r2SCAN+rVV10 predicts that Tl2AuCl4 (P4/mmm) has a calculated least direct gap of 0.83 eV and a calculated band gap with spin-orbit coupling of 0.76 eV.